When InTe (Fm-3m) (+4.5% shear strain between [001] and [110]) is calculated with SevenNet-l3i5 (machine-learned potential), the energy relative to the unstrained cell is 2.411 meV/atom and the shear stress is 0.554 GPa.
When ZrPd3Au2 (Cmmm) (-2% biaxial strain in the (001) plane) is calculated with EAM (force field), the energy relative to the unstrained cell is 2.658 meV/atom and the mean in-plane stress, positive in tension is -1.430 GPa.